{"compound": "ZnMo₂O₄", "space_group": "Pmma", "method": "r²SCAN+U", "shear modulus [GPa]": 50, "Young's modulus [GPa]": 136}
{"compound": "SnTe3", "space_group": "C2/m", "method": "r²SCAN+rVV10", "shear modulus [GPa]": 15, "Young's modulus [GPa]": 39}
{"compound": "KNi₂AlO₆", "space_group": "R-3", "method": "r²SCAN+U", "shear modulus [GPa]": 41, "Young's modulus [GPa]": 105}
{"compound": "Lu₈Zr₇N₆", "space_group": "R3m", "method": "DFT-r2SCAN", "shear modulus [GPa]": 64, "Young's modulus [GPa]": 163}
{"compound": "Ti5VC3", "space_group": "C2/m", "method": "DFT-r2SCAN", "shear modulus [GPa]": 120, "Young's modulus [GPa]": 301}
{"compound": "TcPt4", "space_group": "R-3m", "method": "DFT-r2SCAN", "shear modulus [GPa]": 76, "Young's modulus [GPa]": 210}
{"compound": "TmAlO₃", "space_group": "Pnma", "method": "DFT-r2SCAN", "shear modulus [GPa]": 131, "Young's modulus [GPa]": 328}
{"compound": "(H₃O)UO₂(HSeO₃)(SeO₄)", "space_group": "P2₁/c", "method": "r²SCAN+D4", "shear modulus [GPa]": 11, "Young's modulus [GPa]": 28}
{"compound": "Ti₅GeSb₃", "space_group": "P6₃/mcm", "method": "DFT-PBEsol", "shear modulus [GPa]": 77, "Young's modulus [GPa]": 192}
{"compound": "B₄AsP₃", "space_group": "I-42m", "method": "DFT-r2SCAN", "shear modulus [GPa]": 164, "Young's modulus [GPa]": 368}
{"compound": "LiB₂₀N₂₀", "space_group": "P-1", "method": "r²SCAN+D4", "shear modulus [GPa]": 101, "Young's modulus [GPa]": 246}
{"compound": "V₃₂N₃", "space_group": "P2/m", "method": "DFT-r2SCAN", "shear modulus [GPa]": 57, "Young's modulus [GPa]": 157}